PW91 run on Ti2NbMoAl12 (Pmmm, no. 47) finished: density of states N(E) averaged over approximately EF ± 0.4 eV = 0.294 states/eV per atom
PBE+D3(BJ) run on ZrPtS4 (P2/m) finished: harmonic mean of the directional hole effective masses = 0.530 m₀, Hill shear modulus = 25.37 GPa, Hill Young's modulus EH = 63.17 GPa, VRH Poisson's ratio = 0.245
DFT (LDA) run on MnNbS4 (P-6m2, no. 187) (remark: not the ground state; doubtful: it includes the strain energy of another functional's geometry) finished: enthalpy of formation = -0.9 eV atom⁻¹
rev-vdW-DF2 run on CrMo3O12 (Pm) finished: theoretical energy gap = 1.0 eV
DFT (PBE) run on Ti10Co3Sb3 (P-62m) finished: enthalpy of formation = -0.3 eV atom⁻¹
PET-MAD-S 1.6+D3(BJ) (machine-learned potential) run on AlBN2 (Imm2) finished: atomic volume = 10 Å^3/atom
DFT (PBE) run on ZrSnO4 (P-3m1), -1.5% biaxial strain in the (0001) plane finished: theoretical energy gap = 2.5 eV
PET-OMAD-S (machine-learned potential) run on CuZn (R-3m, no. 166) finished: enthalpy of formation = -0.1 eV atom⁻¹ [measured: CuZn (β′, Pm-3m): formation enthalpy -23.45 kJ/mol, or -0.1215 eV/atom (298 K)]